La2NiPdO6 [P21/c] by r2SCAN+U -> volume 12 Å³ per atom
CaMgSi (calcium magnesium silicide) [Pnma], at 300 kelvin by r²SCAN -> lattice thermal conductivity 5.7 W/(m K), isotopically pure lattice thermal conductivity 5.9 W/(m K), lattice thermal conductivity in 100 nm grains 4.2 W/(m K), lattice thermal diffusivity 3.4 mm²/s, isochoric heat capacity 1.67 MJ/(m³ K), heat capacity weighted anharmonic linewidth percent of frequency 1.0